DFT results

Crystal  Space group  Case  Theory  Ce–N nearest-neighbour bond length for charge +1 [Å]  off-center distance of the Ce dopant, charge state +1 [Å]  Ce–N nearest-neighbour bond length for charge 0 [Å]  off-center distance of the Ce dopant, charge state 0 [Å]
ordered Ga<sub>0.125</sub>Al<sub>0.875</sub>N  Cm  Ce<sub>Ga</sub>, ordered phase of the alloy  DFT-r2SCAN  2.17  0.05  2.22  0.02